Q: What does HISS give for SrCa3Ir2Au2In8 [#8] (remark: doubtful: it includes the strain energy of another functional's geometry)?
A: The Sr2IrAuIn4–Ca2IrAuIn4 mixing energy (Amm2 endmembers as reference) is -0.459 meV per atom.